When the clean Ir(100) surface after uptake of 10.2 O atoms/nm² (1.18 nm² slab cell) is calculated with r2SCAN+rVV10 (remark: a rebuilt layer, which a real surface needn't reach; from a provisional projection), the average back-bond ICOHP to Ir before surface modification (bonds that stay intact, surface Ir that receives 2 added O) is -1.62 eV and the mean ICOHP of remaining iridium–iridium back bonds after the modification at surface Ir attached to 2 added O is -1.32 eV.